Simulation summary

DFT (r2SCAN) predicts that RhPt$_2$Au (R$\bar{3}$m, No. 166) has a plasma frequency ω$_p$ of 6.61 eV, a root-mean-square Fermi velocity of 5.16 ×10⁵ m/s, a product of electrical resistivity ρ and carrier mean free path λ of 7.12 ×10⁻¹⁶ Ω m², a lowest plasma frequency ω$_p$ of 5.64 eV, a Drude plasma energy (maximum over directions) of 7.05 eV and a ρλ product along the best axis of 6.10 ×10⁻¹⁶ Ω m².
r2SCAN+rVV10 predicts that KAgCeBr6 (P-31c) has a nearest-neighbour bond length d(Ce–Br) of 2.80 Å, a nearest-neighbour bond length d(Ag–Br) of 2.85 Å and a nearest-neighbour bond length d(K–Br) of 3.20 Å.
DFT (r2SCAN) predicts that Ca$_2$Pd$_7$GaP$_3$ (I$\bar{4}$m2, No. 119) (remark: metallic, and in good metals electrons carry most of the heat) has a bulk modulus divided by modulus of rigidity of 3.67, a longitudinal wave speed c$_L$ of 4.84 km/s, a transverse speed of sound of 2.16 km/s, an average sound velocity of 2.44 km/s, a Debye temperature of 284 K and a theoretical minimum κ$_L$ of 0.78 W/mK.
DFT (r2SCAN) predicts that Ta$_3$Rh$_7$ (C2/m, No. 12) has a mean interband ε″ (800–2500 nm) of 41.